Calculated properties

1. wurtzite MgO(10-10) surface, 8.6 Å film: LAK electron affinity χ 2.44 eV; vs experimental value: MgO (Fm-3m): electron affinity 1 eV
2. Al3GaSe2Te2 (space group C2): MACE-MPA-0 (machine-learned potential) E_f -0.26 eV atom⁻¹